DFT results

tetragonal Y2Pd2Au(100) surface [P4/mbm], 7.4 Å slab | DFT-PBEsol | electron work function: 3.34 eV